DFT results

HSE06 run on diamond (C), C–H complex (C_{i}–H_{i}), charge 0, spin 1/2, about Cs symmetry, nucleus: C with 1 H at 1.01 Å and 3 C at 1.32 to 1.44 Å, part of the defect, 1.32 Å from the atom with the most spin finished: isotropic ¹³C hyperfine coupling a = -27.4 MHz, axial ¹³C hyperfine coupling b (A∥ = a + 2b) = -2.36 MHz, net spin on the atom (in its Voronoi cell) = 0.002 electrons, net s spin on the atom (in its PAW sphere) = -0.004 electrons, net p spin on the atom (in its PAW sphere) = -0.014 electrons
HSE06 on r2SCAN+rVV10 geometries run on polar Pca2₁ phase of Hf0.5Zr0.5O2 with 6.25 cat.% La and F on 3.12% of anion sites, unstressed, one Hf15Zr15La2O62F2 SQS, +P to −P along the lowest unconstrained path located, 32 f.u. switched (remark: the saddle is unconfirmed) finished: calculated band gap (at the transition state) = 5.84 eV
B3LYP-D4/C-PCM with no outer waters run on aqueous [Fe(C3H2O4)(H2O)4], octahedral, quintet, ligand bound by 2 carboxyl O; ligand, in any protonation state: malonate finished: O-H bond length of the most positive H = 0.971 Å, zero-point energy = 395.0 kJ/mol, coordination number of Fe = 6
PBEsol on rescaled r2SCAN geometries run on Al2O3 (R-3c), cleavage on the (10-10) plane, corundum-type structure, cut between atomic planes 1.15 Å apart, with O outermost on both sides (remark: not checked against measurements) finished: rigid work of separation (both faces together, unrelaxed) = 7.29 J/m², peak traction (in rigid separation, estimated at r2SCAN's peak opening) = 52.4 GPa
r2SCAN run on wurtzite GaN (P63mc), interstitial O, net spin 1 μB at charge -1 and 0 μB at charge -2, in a metastable form at charge -1 (remark: one charge is never the lowest (negative U); such values missed their lab check) finished: relaxation energy (charge -1, from the geometry of charge -2) = 0.61 eV, Huang Rhys factor (charge -1, from the geometry of charge -2) = 18, effective phonon energy (charge -1, along the -1/-2 configuration coordinate) = 29 meV, relaxation energy (charge -2, from the geometry of charge -1) = 0.85 eV, Huang Rhys factor (charge -2, from the geometry of charge -1) = 23, effective phonon energy (charge -2, along the -1/-2 configuration coordinate) = 32 meV
r2SCAN run on near-interface H interstitial in SiO2/Si(110), 5.2 Å deep in the amorphous SiO2 measured from interface #2, number of bonds: 1 to O for charge +1 e, 1 to Si for charge -1 e (remark: one site in one model; a lower state of another sort isn't counted; the same calculation in HSE06 missed its lab check) finished: effective correlation energy U (charge 0) = -0.92 eV
LAK run on L12 Zr3In, r2SCAN lattice parameters and atomic positions finished: product ρλ of resistivity and mean free path (constant mean free path) = 14.9 ×10⁻¹⁶ Ω m²
r2SCAN run on amorphous Ga-Zn oxide (Ga:Zn = 5:1), Ga atom (bonded to 4 O at 1.79 to 1.92 Å), defect-free, quenched sample 2 (remark: such values missed their lab check; a learned potential made the glass) finished: quadrupole coupling C_Q of ⁷¹Ga = 23.6 MHz, field-gradient asymmetry η = 0.76
r2SCAN-D4//ωB97X-D3(BJ) run on gaseous Ru(acac)⁺, triplet, cation of: (acetylacetonato)ruthenium finished: electronic energy of the quintet relative to the triplet = 0.38 eV
LDA run on Mg and Nb co-doped wurtzite GaN (25% and 12.5% of cation sites, respectively), zero external stress, random alloy modelled by one Ga30Mg12Nb6N48 SQS, no domain walls (remark: not checked against measurements) finished: piezoelectric constant e33 = 1.40 C/m², piezoelectric constant e31 = -0.46 C/m², piezoelectric constant e15 = -0.28 C/m², piezoelectric constant e31,f of a clamped film = -1.04 C/m²
r2SCAN+rVV10//rev-vdW-DF2 run on the reaction TiCl3* → TiCl2* + Cl* on Si-terminated TiSi(210) (axes b < c < a) (remark: the same calculation in rev-vdW-DF2 missed its lab check) finished: activation barrier from the adsorbed reactant = 0.67 eV
LDA run on wurtzite GaN with Sc on 16.7% of the cation sites, with the dopants filling whole columns along c, stress-free, Ga40Sc8N48 cell (remark: not checked against measurements) finished: electromechanical coupling kt² = 4.4 %
ωB97M(2)//PBE0-D3(BJ) run on the gas-phase reaction Hf(NH2)4 → Hf(NH2)3 + NH2 (remark: not checked against measurements) finished: bond dissociation enthalpy at 298 K = 443.8 kJ/mol
r2SCAN run on aluminum-doped P6₃mc ZnO with 2.08% substitution on the zinc sublattice (8.8×10²⁰ dopant atoms/cm³), periodic dopants in the neutral charge state, lattice vectors of the r2SCAN-relaxed undoped host, spin-orbit effects omitted (remark: the same calculation in HSE06 missed its lab check) finished: calculated change in the band gap (undoped host with as many electrons in jellium) = -0.018 eV, rise of the absorption edge (undoped host with as many electrons in jellium) = 1.162 eV, optical effective mass (undoped host with as many electrons in jellium) = 0.437 m_e, unscreened plasma energy (undoped host with as many electrons in jellium) = 1.67 eV
r2SCAN with semicore states run on amorphous InGaZnO_x (In/Ga/Zn molar ratio 2/1/1), O atom (bonded to 3 In and 1 Ga at 1.91 to 2.40 Å), defect-free, melt-quenched sample 1 (remark: such values missed their lab check; a learned potential made the glass) finished: quadrupole coupling C_Q of ¹⁷O = 2.84 MHz
r2SCAN+rVV10 run on tetragonal (P42/nmc) Hf0.5Zr0.5O2 with Sn on 6.25% of the cation sites and uncompensated vacancies on 1.56% of the O sites, stress-free, one quasi-random Hf15Zr15Sn2O63 cell (remark: not checked against measurements) finished: mean optical permittivity = 4.98
ωB97M-V/SMD//B3LYP-D4 with no outer waters run on the aqueous conversion of [Ni(H3SiO4)2(H2O)4] (octahedral, triplet, ligand bound by 1 O and 1 OH, protonated at O ×5 and coordinated O) to [Ni(H3SiO4)2(H2O)3] (square pyramidal, triplet, ligand bound by 2 O, protonated at O ×6), balanced by liquid water; ligand, in any protonation state: silicate (remark: not checked against measurements) finished: standard Gibbs energy change at 25 °C = 12.6 kJ/mol
HSE06 on r2SCAN+rVV10 geometries run on Ti-doped t-Hf0.5Zr0.5O2 (P42/nmc, 6.25% Ti on cation sites), -2% biaxial strain relative to the polar phase's (001) plane, lowest-energy orientation for this phase, one Hf15Zr15Ti2O64 SQS cell (remark: the same calculation in r2SCAN+rVV10 missed its lab check) finished: energy relative to the polar Pca21 film = 37.6 meV per formula unit
r2SCAN+rVV10 run on OH-terminated amorphous HfO2 (6.7 OH nm⁻²), reaction [CH3O3S]* + HfCp(NMe2)3 → NMe2* + [CH3O3S]Hf(C5H5)(NMe2)2* (HfCp(NMe2)3 = (cyclopentadienyl)tris(dimethylamido)hafnium) at a full inhibitor layer of methanesulfonic acid (bound by MeSO3H + OH* → CH3SO3* + H2O; 4.2 per nm²), less one molecule per cell,, lateral cell area: 1.19 nm² (remark: not checked against measurements; one patch of a glass that a learned potential made; the reference layer relaxed to a lower form) finished: reaction energy (from the separated reactants to the adsorbed products) = -0.49 eV
PBEsol run on rutile cell of 8 TiO2 formula units in which 1 Sr and 2 Ta occupy Ti sites, lowest-energy arrangement identified, zero stress, space group Cm (No. 8), axes of the ideal rutile cell with a ≤ b (remark: not checked against measurements; undoped rutile TiO2 comes out much too soft; includes local shifts around the defects) finished: mean polar displacement of Ti along a = 0.090 Å, mean polar displacement of Ti along b = 0.090 Å, mean polar displacement of Ti along c = 0.019 Å
B2GP-PLYP-D3(BJ)//ωB97X-D3(BJ) run on the gas-phase dissociative electron attachment e⁻ + SiFBr3 → SiFBr2⁻ + Br (remark: not checked against measurements) finished: thermochemical threshold energy at 0 K = 0.98 eV
r2SCAN + Boltzmann transport run on D022 Al3Ti(112) with one adsorbed F atom per cell, slab cell with in-plane area A = 110 Å^2 (remark: this method missed its lab check on pure metals) finished: diffuseness 1 - p of electron scattering (share of drift momentum lost, 0 if specular) = 0.830, added resistivity times thickness per surface of a thick film (averaged over current directions) = 20.96 μΩ cm nm, added resistivity times thickness per surface of a thick film (current along [11-1]) = 24.26 μΩ cm nm, added resistivity times thickness per surface of a thick film (current along [1-10]) = 17.65 μΩ cm nm, diffuse-scattering cross-section per defect = 15.6 Å², rise in resistivity times thickness over the clean surface's, scaled to one defect per nm² = 3.93 μΩ cm nm
PBE0-D3(BJ)//ωB97X-D3(BJ) run on reactant complex of the gas-phase ligand exchange Pt(CH3)2(cod) + BH3 → PtH(CH3)(cod) + BH2CH3, singlet; cod: 1,5-cyclooctadiene (remark: not checked against measurements) finished: enthalpy at 298 K relative to the separated reactants = -41.0 kJ/mol
r2SCAN run on Ru (P63/mmc), Sn on Ru's site at the coherent twin boundary on (10-12) finished: Bader charge of Sn (on the tighter site in the fault plane) = 0.62 e, distance from Sn to its nearest atom (on the tighter site in the fault plane) = 2.604 Å, Bader charge of Sn (far from the fault) = 0.63 e, distance from Sn to its nearest atom (far from the fault) = 2.716 Å, relaxation volume (far from the fault) = 5.8 Å³